{"compound": "B segregated at the Σ9 (221)[1-10] symmetric tilt grain boundary in bcc Mo", "system": "most favorable segregation site, 1 solute per 0.89 nm²", "method": "r²SCAN", "r_min(B–Mo) measured from the solute [Å]": 2.20, "net atomic charge of the B solute (Bader) [e]": -0.90, "atomic volume of the B solute (Voronoi) [Å3]": 12.3}
{"compound": "B at the coincidence interface of Mo(110) with N-terminated WC-type TaN(0001)", "system": "most stable site, one solute atom per 1.05 nm², matched at 15:14 surface cells, rotated by 0.4°, TaN strained by 1.4% and -0.7%", "method": "r²SCAN", "remark": "an idealized interface, with no sites tried inside the TaN", "r_min(B–Mo) measured from the solute [Å]": 2.09, "net atomic charge of the B solute (Bader) [e]": -1.17, "atomic volume of the B solute (Voronoi) [Å3]": 9.6}
{"compound": "B at the Mo(110)/TiN(111) coincidence interface with N-terminated TiN", "system": "site of lowest segregation energy, one solute atom per 0.98 nm², near-coincidence match of 14:13 surface cells, in-plane rotation 0.8°, misfit accommodated by straining TiN 0.2% and -2.7%", "method": "r²SCAN", "remark": "an idealized interface, with no sites tried inside the TiN", "r_min(B–Mo) measured from the solute [Å]": 2.07, "net atomic charge of the B solute (Bader) [e]": -1.17, "atomic volume of the B solute (Voronoi) [Å3]": 9.6}
{"compound": "B substituting for Si at the (103)[010] symmetric tilt grain boundary in C11b MoSi2", "system": "most stable site, one solute atom per 0.99 nm²", "method": "r²SCAN", "r_min(B–Mo) measured from the solute [Å]": 2.36, "r_min(B–Si) measured from the solute [Å]": 2.37, "net atomic charge of the B solute (Bader) [e]": -0.67, "atomic volume of the B solute (Voronoi) [Å3]": 12.7}